fergusonite gadolinium niobate by DFT-r2SCAN => energy above the convex hull 0.0 meV/atom, cohesive energy per atom 7.05 eV atom⁻¹, density ρ 6.85 g/cm3